DFT-PBEsol run on CsNiCl3 in P63/mmc finished: formation energy = -1.3 eV atom⁻¹
vdW-DF run on VSe2 in P-3m1, 2D sheet, 1 layer (remark: doubtful: it includes the strain energy of another functional's geometry) finished: formation energy = -0.6 eV atom⁻¹
r2SCAN+D3(BJ) run on HfGe2Si3N8 in Pm (remark: doubtful: it includes the strain energy of another functional's geometry) finished: formation energy = -0.9 eV atom⁻¹
SevenNet-0 (machine-learned potential) run on SnCuO2 in P4mm (remark: doubtful: it includes the strain energy of another functional's geometry) finished: formation energy = -0.9 eV atom⁻¹